Computed values

* monoclinic AsOF (space group P2_1/c), substitutional P impurity at the As site, 1 in 8: GW (G0W0@r²SCAN) calculated width of the largest electronic gap close to E_F 6.484 eV, calculated gap between the highest occupied and lowest unoccupied levels 6.484 eV
* tetragonal Ba2Rh3IrSn4 (space group P-4m2): PBEsol electronic DOS in a window of about ±0.4 eV centered on the Fermi energy 0.613 states/eV per atom